Calculated properties

compound & system & method & remark & thermodynamic transition level ε(-2/-3) relative to the 4H-SiC valence band maximum [eV] \\
\hline
Si vacancy near the interface of SiO$_2$ on the (1$\bar{1}$00) face of 4H-SiC & 4H-SiC side of interface 2, depth 3.8 Å, site with 4 C neighbors & TASK & one site in one model; the same calculation in HSE06 missed its lab check & 2.53 \\